DFT results

compound  symmetry  case  functional  result
orthorhombic Hf3ZrN4  Imm2  uniaxial strain ε = -1% along [010]  TPSS  electronic density of states near the Fermi level (within about 0.2 eV) 0.235 states/eV per atom
NiAgCu  I4mm  at 3 GPa  r2SCAN+rVV10  electronic density of states near the Fermi level (within about 0.2 eV) 0.582 states/eV per atom; ⟨vF⟩ 4.779 10⁵ m/s